Calculated properties

Crystal	Symmetry	Theory	Result
YbZn2	Imma	r2SCAN	nearest neighbours (Zn–Zn) 2.56 Å; nearest neighbours (Yb–Zn) 3.05 Å
α-SrCN2	Pnma	r2SCAN	nearest neighbours (C–N) 1.23 Å; nearest neighbours (Sr–N) 2.61 Å
Cu3MoO3F3	R3	r2SCAN	nearest neighbours (Mo–O) 1.82 Å; nearest neighbours (Cu–O) 1.93 Å; nearest neighbours (Cu–F) 2.02 Å
rhombohedral gadolinium oxyfluoride	-	r2SCAN	nearest neighbours (Gd–O) 2.30 Å; nearest neighbours (Gd–F) 2.47 Å
Na3AuS2	R-3c	r2SCAN	nearest neighbours (Au–S) 2.31 Å; nearest neighbours (Na–S) 2.85 Å
PbC4NH5S2	P-1	r²SCAN+rVV10	nearest neighbours (N–H) 1.02 Å; nearest neighbours (H–C) 1.09 Å; nearest neighbours (C–C) 1.40 Å; nearest neighbours (C–S) 1.76 Å; nearest neighbours (Pb–S) 2.68 Å
copper(II) hydrogen selenite (Cu(HSeO3)2)	P2_1/c	r²SCAN+rVV10	nearest neighbours (H–O) 1.00 Å; nearest neighbours (Se–O) 1.68 Å; nearest neighbours (Cu–O) 1.95 Å
LaNb3O9	P2_1/m	r2SCAN	nearest neighbours (Nb–O) 1.83 Å; nearest neighbours (La–O) 2.48 Å
MnB4	Pnnm	r2SCAN	nearest neighbours (B–B) 1.71 Å; nearest neighbours (Mn–B) 2.00 Å
calcium zinc oxysulfide (CaZnOS)	P6_3mc	r2SCAN	nearest neighbours (Zn–O) 1.90 Å; nearest neighbours (Ca–O) 2.28 Å; nearest neighbours (Zn–S) 2.35 Å
KLiO	Cmce	r2SCAN	nearest neighbours (Li–O) 1.86 Å; nearest neighbours (K–O) 2.80 Å
HfZrTiPd4As4	Pm	r2SCAN	nearest neighbours (Pd–As) 2.47 Å; nearest neighbours (Ti–As) 2.53 Å; nearest neighbours (Hf–As) 2.74 Å; nearest neighbours (Zr–As) 2.76 Å
Dy2O2(CN2)	P-3m1	r2SCAN	nearest neighbours (C–N) 1.23 Å; nearest neighbours (Dy–O) 2.22 Å
Sr2Fe2O5	Ima2	r²SCAN+U	nearest neighbours (Fe–O) 1.86 Å; nearest neighbours (Sr–O) 2.47 Å
Sc4HfN4	R-3m	r2SCAN	nearest neighbours (Sc–N) 2.18 Å; nearest neighbours (Hf–N) 2.24 Å
Bi2O3	P63mc	r2SCAN	nearest neighbours (Bi–O) 2.13 Å
FeP4	C2221	r2SCAN	nearest neighbours (Fe–P) 2.16 Å; nearest neighbours (P–P) 2.19 Å
Zn2GeSiN4	P21	r2SCAN	nearest neighbours (Si–N) 1.75 Å; nearest neighbours (Ge–N) 1.84 Å; nearest neighbours (Zn–N) 2.01 Å
NpBr3	Cmcm	r²SCAN+rVV10	nearest neighbours (Np–Br) 2.91 Å
Ca3RuO6	P2_1/c	r2SCAN	nearest neighbours (Ru–O) 1.92 Å; nearest neighbours (Ca–O) 2.26 Å
NaGeTaO5	C2/c	r2SCAN	nearest neighbours (Ge–O) 1.75 Å; nearest neighbours (Ta–O) 1.95 Å; nearest neighbours (Na–O) 2.32 Å
Ba2AgF8	Immm	r2SCAN	nearest neighbours (Ag–F) 1.94 Å; nearest neighbours (F–F) 2.01 Å; nearest neighbours (Ba–F) 2.65 Å
Ni15O28	P-1	r²SCAN+U	nearest neighbours (Ni–O) 1.83 Å
PbLa3VO8	Cmcm	r2SCAN	nearest neighbours (V–O) 1.69 Å; nearest neighbours (Pb–O) 2.21 Å; nearest neighbours (La–O) 2.36 Å
Rb3GaO3	C2/m	r2SCAN	nearest neighbours (Ga–O) 1.84 Å; nearest neighbours (Rb–O) 2.71 Å
α-MnB2O4	-	r²SCAN+U	nearest neighbours (B–O) 1.45 Å; nearest neighbours (Mn–O) 2.09 Å
SnSbBS4	P21	r²SCAN+rVV10	nearest neighbours (B–S) 1.80 Å; nearest neighbours (Sb–S) 2.48 Å; nearest neighbours (Sn–S) 2.64 Å
BiFeSbO6	P312	r²SCAN+U	nearest neighbours (Fe–O) 1.99 Å; nearest neighbours (Sb–O) 1.99 Å; nearest neighbours (Bi–O) 2.29 Å
Ba4CoTaO8	Cmmm	r²SCAN+U	nearest neighbours (Co–O) 1.93 Å; nearest neighbours (Ta–O) 1.98 Å; nearest neighbours (Ba–O) 2.68 Å
Ba2Mg3F10	C2/m	r2SCAN	nearest neighbours (Mg–F) 1.93 Å; nearest neighbours (Ba–F) 2.60 Å
ordered Hg0.5Cd0.5Te0.5S0.5	R3m	r²SCAN+rVV10	nearest neighbours (Hg–S) 2.55 Å; nearest neighbours (Cd–S) 2.61 Å; nearest neighbours (Hg–Te) 2.77 Å
CsYMo2O8	P2/c	r2SCAN	nearest neighbours (Mo–O) 1.72 Å; nearest neighbours (Y–O) 2.29 Å; nearest neighbours (Cs–O) 3.13 Å